Simulation summary

At the r²SCAN level, an In atom (neighbours O at 2.03, 2.04, 2.13, 2.34 and 2.54 Å; nearest metal Zn at 3.28 Å; 2.59 Å from the defect) at an O vacancy (charge +1; the missing O was bonded to 1 In, 1 Ga and 2 Zn; nearest metals Ga at 1.8 Å, Zn at 2.1 Å, Zn at 2.5 Å, In at 2.6 Å and Ga at 3.5 Å) in non-crystalline InGaZnO₄ formed by cooling at 3 kelvin per picosecond (remark: not checked against measurements; a learned potential made the glass; it may ionize in a larger cell; this method's Ga and In couplings were 30 to 70% too small in two measured radicals; the isotropic part lacks core polarization; this form is never the stable one in HSE06) shows a ¹¹⁵In isotropic hyperfine coupling constant of 114 MHz, a ¹¹⁵In A-tensor principal value (smallest by absolute value) of 113 MHz, a principal hyperfine parameter A_ii of ¹¹⁵In (second largest in magnitude) of 113 MHz and a largest-magnitude eigenvalue of the In-115 hyperfine matrix of 117 MHz.
According to LAK ΔSCF on r2SCAN geometries, an O atom (neighbours Ga at 1.86 Å (which has 4 O), In at 2.09 Å (5 O), In at 2.13 Å (5 O)) in amorphous In-Ga-Zn-O (In:Ga:Zn = 3:1:2) (undefected host, quenched structure no. 5) (remark: not checked against measurements; a learned potential made the glass) has an O 1s XPS binding energy shift vs. the mean over O atoms in the defect-free film of 0.14 eV.
At the r2SCAN+rVV10 level, the P21/c monoclinic phase of HfO₂ with Gd dopants at 6.25% of cation sites and charge-neutralizing O vacancies at 1.56% of sites (coherent with the (111) plane of the polar phase at -2% biaxial strain, in its own most stable orientation, one SQS supercell (Hf₃₀Gd₂O₆₃)) (remark: the monoclinic phase is strongly distorted) shows an average Bader charge of Gd of 2.21 e, an average Bader charge of Hf of 2.72 e and an average Bader charge of O of -1.37 e.
At the non-spin-polarized r2SCAN+rVV10//rev-vdW-DF2 in VASP level, the reaction CHOH* → COH* + H* on IrAl(110) (remark: the same calculation in rev-vdW-DF2 missed its lab check; these minima needn't be the lowest) shows an E_TS − E_min, with min the local minimum just before the transition state of 0.943 eV and an E_a,rev from the local minimum directly following the TS of 0.938 eV.
At the r2SCAN with a full core hole level, an O atom (neighbours Ga at 1.91 Å (which has 5 O), Zn at 1.92 Å (4 O), In at 2.09 Å (6 O), Zn at 2.43 Å (5 O)) in amorphous In-Ga-Zn oxide (In:Ga:Zn = 1:1:2) (defect-free, quenched sample 3, 1 eV broadening, energy scale calibrated to ZnO's measured peak) (remark: such values missed their lab check; a learned potential made the glass) shows a leading-edge position of the O K-edge XAS at σ_abs = 0.25 Mb of 532.01 eV, a normalized first moment of the O K-edge XAS spectrum over 528–548 eV of 538.69 eV, a location of the 1st of 4 maxima in the O K-edge absorption cross-section of 533.6 eV, an O K-edge absorption peak energy (2nd of 4 peaks) of 535.9 eV, a photon energy at the 3rd of 4 O K-edge absorption maxima of 539.1 eV and an energy of the 4th of 4 peaks in the oxygen K-edge X-ray absorption spectrum of 544.9 eV.
At the harmonic transition-state theory on rev-vdW-DF2 level, splitting of chemisorbed HF into fluorine and hydrogen adatoms on Mo(110) pre-covered by fluorine at 10.7 atoms/nm² (1.12 nm² of surface per periodic cell) (remark: this method missed its lab check on clean surfaces' barriers; an adsorbed state may be short-lived; the layer has a lower arrangement that the search missed; the layer rearranges into a higher form than its reference, and a lower one may exist) shows a log10 of the forward rate coefficient in s⁻¹ at 200 °C of 9.8, a log10 of the forward rate coefficient in s⁻¹ at 300 °C of 10.4 and a log10 of the forward rate coefficient in s⁻¹ at 400 °C of 10.9.
At the harmonic transition-state theory on rev-vdW-DF2 level, the reaction Zr(CH3)* → Zr(CH2)* + H* on Si-terminated ZrSi2(021) (axes c < a < b) (remark: this method missed its lab check on barriers; the barrier may be too low, as DFT didn't follow the whole path) shows a log10 of the forward rate coefficient in s⁻¹ at 200 °C of 1.3, a log10 of the forward rate coefficient in s⁻¹ at 300 °C of 3.0, a log10 of the forward rate coefficient in s⁻¹ at 400 °C of 4.2 and a base-10 logarithm of the per-site reverse rate constant in s⁻¹ at 300 °C and unit coverages of 3.1.
At the a collision-limit estimate on r2SCAN-D4//PBE0-D3(BJ) level, the gas-phase reaction Co(CO)3 → Co(CO)2 + CO (remark: not checked against measurements) shows a log10 of an upper bound on the high-pressure rate constant in s⁻¹ at 200 °C of -1.2, a log10 of an upper bound on the high-pressure rate constant in s⁻¹ at 300 °C of 2.0 and a log10 of an upper bound on the high-pressure rate constant in s⁻¹ at 400 °C of 4.3.
According to ωB97M-V//r2SCAN+rVV10, the reaction Ru(chd)(CO)3 → Ru(chd)(CO)2* + CO (Ru(chd)(CO)3 = tricarbonyl(1,3-cyclohexadiene)ruthenium) at a full inhibitor layer of butanal (bound by butanal → C4H8O*; 0.9 per nm²) on amorphous Si₃N₄ surface with 4.3 NH₂ nm⁻² and 4.3 NH nm⁻² (cell footprint 1.16 nm²) (remark: not checked against measurements; its edge-sharing tetrahedra may be unusually reactive; one patch of a glass that a learned potential made; the slab has a lower form) has an energy of the adsorbed products relative to the separated reactants of -0.13 eV and a reaction energy to the fully separated products, referenced to the separated reactants of 0.12 eV.
According to transition-state theory on optB88-vdW//r2SCAN+rVV10, TaCl5 adsorbed on methylated amorphous SiO2 (a model of SiOCH), with 2.8 Si-CH3 and 1.4 OH per nm² (1.45 nm² cell, gas at 10 Pa) (remark: not checked against measurements; one patch of a glass that a learned potential made; the slab may have a lower form) has a base-10 logarithm of the equilibrium fractional coverage of the intact adsorbate at 250 °C, without reactions of -4.8.
At the transition-state theory on optB88-vdW//r2SCAN+rVV10 (no better than guessing on published processes) level, the initial uptake of HfI4 after the inhibitor trimethoxy(propyl)silane (100 Pa; a layer with a one-molecule gap in each cell wherever it stays) on pair of bare Ru(0001) and, as its reference, amorphous HfO₂ with 6.7 OH/nm² (at 10 Pa precursor) (remark: r2SCAN+rVV10 missed its lab check on sticking probabilities; first steps on ideal surfaces, not a film's selectivity; one patch of a glass that a learned potential made; this approach missed its lab check on selectivity; uptake on Ru(0001) may be too high) shows a log10 of the uptake selectivity for Ru(0001) over HfO₂ (ratio of rates) at 150 °C of 0.3.
At the r²SCAN level, atomic Al(ads) on the Al-terminated (100) plane of CsCl-type OsAl (most stable termination, unreconstructed) (remark: not checked against measurements; uses lower magnetic states in which it wasn't relaxed) shows an effective formation energy (stoichiometric bulk reference, 300 °C) of 1.60 eV.
According to optB88-vdW//r2SCAN+rVV10, the reaction AlMe2(OiPr) → AlMe(OiPr)* + Me* (AlMe2(OiPr) = isopropoxodimethylaluminium) at a full inhibitor layer of acetylacetone (enol) (bound by Hacac → C5H7O2* + ½ H2; 2.5 per nm²), less one molecule per cell, on clean (0001) facet of Ru (cell footprint 1.57 nm²) (remark: not checked against measurements; other bonds change too) has an energy of the adsorbed products relative to the separated reactants of -2.65 eV.
According to transition-state theory with Eckart tunneling on CCSD(T)//ωB97X-D3(BJ), the gas-phase conversion of TaBr₅ to TaBr₄Cl via protonolysis by HCl with release of HBr (remark: the same calculation in ωB97M-V missed its lab check on rates; its basis overbinds saddles with such heavy atoms, so the barrier is probably too low) has a log₁₀ of the second-order rate constant (cm³ molecule⁻¹ s⁻¹) in the infinite-pressure limit at 100 °C of -15.7, a log₁₀ of the second-order rate constant (cm³ molecule⁻¹ s⁻¹) in the infinite-pressure limit at 200 °C of -15.2, a log₁₀ of the second-order rate constant (cm³ molecule⁻¹ s⁻¹) in the infinite-pressure limit at 300 °C of -14.8 and a log₁₀ of the second-order rate constant (cm³ molecule⁻¹ s⁻¹) in the infinite-pressure limit at 400 °C of -14.5.
At the ωB97M-V//r2SCAN+rVV10 level, AlCl3 adsorbed on fluorinated hexagonal La2O3(0001), with 15.0 F per nm² (associative (non-dissociative) adsorption at 0.83 nm⁻²) (remark: not checked against measurements; one of several forms of this termination; the surface is metastable, as it has a lower form; a bond of the surface opens) shows an adsorption energy using one-half the total energy of free Al₂Cl₆ as the zero of -1.81 eV.
According to HSE06 (relaxed in HSE06), an O vacancy in amorphous In-Ga-Zn oxide (In:Ga:Zn = 4:1:1) (mean over sites, Fermi level at the conduction band minimum, against ½O2) (remark: a learned potential made the glass; not checked against measurements; some of its traps are shallow in r2SCAN, and may ionise in a larger cell) has an energy required to form the defect in charge state 0 of 3.43 eV.
At the PBEsol (partly with r2SCAN force constants) + T-matrix and Boltzmann transport level, substitutional S on the O site in bixbyite indium oxide (Ia3̄, no. 206) (uncharged defects at 1E20/cm3, 300 K, relaxation-time approx.) (remark: the same calculation in r2SCAN missed its lab check) shows a 50% accumulation frequency of the lattice thermal conductivity of 1.4 THz and a MFP at the 50% point of the phonon thermal conductivity accumulation function of 120 nm.
At the r2SCAN+rVV10 level, layered hexagonal (held flat) Zn0.67Mg0.33O with Ti on 2.08% of the cation sites and compensating vacancies on 2.08% of the cation sites (stress-free, one quasi-random Zn30Mg16TiO48 cell) shows an effective coordination number (ECN) of O of 4.5 and a mean bond length at O sites of 2.026 angstrom.
According to PBE0-D3(BJ)/SMD//B3LYP-D4, the aqueous cleavage of the Zr-O bond of Zr(OH)2F-OZr(OH)3 (a cluster model of ZrO2) by OH⁻ (3 further explicit waters, etchant at 1 mol/L, hydrolysis) (remark: this method missed its lab check; the change with temperature is unreliable; the metal has fewer neighbors than in many solids, so may react far more easily than its film; the metal may hold too few waters; ωB97M-V's barriers on metals are below measured ones; forms with a further bridge, which can be much lower, were left out) has a base-10 logarithm of the per-bond Eyring rate in s⁻¹ at 80 °C and an etchant concentration of 1 mol L⁻¹ of 5.7.
At the ωB97M-V//ωB97X-D3(BJ) level, the gas-phase ion-pair formation e⁻ + MoMeF → MoF⁺ + CH3⁻ + e⁻ (remark: not checked against measurements) shows a thermochemical reaction threshold ΔE(0 K) of 10.25 eV.
At the ωB97M-V//ωB97X-D3(BJ) level, the gas-phase dissociation AlMeF2⁺ → AlF2 + CH3⁺ (remark: not checked against measurements) shows an E_diss at 0 K of 2.70 eV.
At the r2SCAN+rVV10 level, a free-standing ZrO₂ slab (parent phase: polar orthorhombic Pca21, orientation: (101), cation layers: 8) (polar along c, 1 O removed from each face per 37 Å² cell and 2 F added per O removed, polarity labels refer to the as-cut slab) (remark: not checked against measurements; the film left that phase as it relaxed, and what it became depends on the search) shows an average Bader charge per cation in cation layer 1 from the P+ surface of 2.68 e, an average Bader charge per cation in cation layer 2 from the P+ surface of 2.68 e, an average Bader charge per cation in cation layer 3 from the P+ surface of 2.68 e, an average Bader charge per cation in cation layer 4 from the P+ surface of 2.68 e, an average Bader charge per cation in cation layer 5 from the P+ surface of 2.68 e and an average Bader charge per cation in cation layer 6 from the P+ surface of 2.68 e.
According to r²SCAN, an O atom (bonded to 3 In and 1 Ga at 1.88 to 2.61 Å) in amorphous In-Ga-Zn oxide (In:Ga:Zn = 2:2:1) (defect-free, quenched sample 1) (remark: such values missed their lab check; a learned potential made the glass) has a ¹⁷O quadrupolar coupling constant C_Q of -3.65 MHz and an asymmetry η_Q of the quadrupole coupling tensor of 0.37.
According to rev-vdW-DF2, the ligand-dissociation step Rh(cyclo[CH₂CH₂CHCHCH₂CHCHCH])* ⟶ Rh* + cyclo[CH₂CH₂CHCHCH₂CHCHCH]* at the Rh(111) surface (remark: this method puts whole depositions too far uphill) has a reaction energy with each species adsorbed separately of 0.19 eV.